First-principles data

- InGe6Se8 (R-3): r²SCAN+rVV10 K0 30 GPa
- Ba2AgO2Cl2 (I4/mmm): r²SCAN+rVV10 K0 65 GPa
- erbium nickel silicide Er2Ni3Si5 (Ibam): DFT (r2SCAN) K0 148 GPa
- yttrium rhodium antimonide YRh6Sb4 (P-6m2): DFT (r2SCAN) K0 168 GPa
- BeGa2Te4 (I-4): r²SCAN+rVV10 K0 41 GPa
- uranium aluminum germanide UAlGe2 (P4/mmm): DFT (r2SCAN) K0 91 GPa
- Pb2SbI (R-3m): r²SCAN+rVV10 K0 36 GPa
- RaNi2Zn intermetallic (Pmma): DFT (r2SCAN) K0 38 GPa